gaseous HfH(iPr)3, name: hydridotriisopropylhafnium by G0W0@ωB97X-D3(BJ)//ωB97X-D3(BJ) (remark: not checked against measurements) => binding energy of occupied level 1, counted from the highest, with levels of like energy grouped 8.6 eV, binding energy of occupied level 2, counted from the highest, with levels of like energy grouped 10.1 eV, binding energy of occupied level 3, counted from the highest, with levels of like energy grouped 11.9 eV, binding energy of occupied level 4, counted from the highest, with levels of like energy grouped 11.9 eV, binding energy of occupied level 5, counted from the highest, with levels of like energy grouped 12.2 eV, binding energy of occupied level 6, counted from the highest, with levels of like energy grouped 12.3 eV
gaseous 1-C4F8, name: octafluoro-1-butene by G0W0@ωB97X-D3(BJ)//ωB97X-D3(BJ) => binding energy of occupied level 1, counted from the highest, with levels of like energy grouped 11.0 eV, binding energy of occupied level 2, counted from the highest, with levels of like energy grouped 13.8 eV, binding energy of occupied level 3, counted from the highest, with levels of like energy grouped 15.5 eV, binding energy of occupied level 4, counted from the highest, with levels of like energy grouped 16.0 eV, binding energy of occupied level 5, counted from the highest, with levels of like energy grouped 16.4 eV, binding energy of occupied level 6, counted from the highest, with levels of like energy grouped 16.9 eV